Simulation summary

Formula & Space group & System & Theory & Result \\
\hline
cubic scandium trialuminide & Pm-3m & Ti randomly substituted for Sc, concentration 12% on the scandium sublattice, 2.9 per 100 sites overall & r²SCAN on PBEsol geometries & approximate Sc share of the projected DOS at the Fermi level 59 %; approximate Al share of the projected DOS at the Fermi level 26 %; approximate Ti share of the projected DOS at the Fermi level 14 % \\
orthorhombic titanium disilicide & Fddd & Re randomly substituted for Ti, concentration 9% on the titanium sublattice, 2.9 per 100 sites overall & r²SCAN on PBEsol geometries & approximate Ti share of the projected DOS at the Fermi level 76 %; approximate Si share of the projected DOS at the Fermi level 17 %; approximate Re share of the projected DOS at the Fermi level 6 % \\